First-principles data

1. beta-Ga2O3, interstitial hydrogen: r²SCAN, against HSE06's band edges formation energy of H_i⁺ at the VBM relative to H2 gas -2.18 eV
2. Mg2ZnO3 [P4/mmm], interstitial H: r²SCAN, against HSE06's band edges formation energy of H_i⁺ at the VBM relative to H2 gas -0.05 eV
3. pyrochlore In2Si2O7, interstitial hydrogen: r²SCAN, against HSE06's band edges formation energy of H_i⁺ at the VBM relative to H2 gas -1.15 eV